DFT results

rMS-RPBEl gives Al$_{2}$CuCo$_{2}$ (I4/mmm) a calculated E$_{g}$ of 0.00 eV.

r2SCAN meta-GGA predicts that the (0 1 0) face of sigma-nickel diphosphate (P2$_{1}$/c) (9.8 Å film) (remark: not the ground state) has a calculated E$_{g}$ of 2.02 eV.

DD-RSH-CAM predicts that KFr$_{3}$Br$_{4}$ (Cmmm) has a calculated E$_{g}$ of 6.85 eV.

HSE12 gives the (010) surface of Ba2GeNAs (P21/m) (4.2 Å film) a calculated E$_{g}$ of 1.37 eV.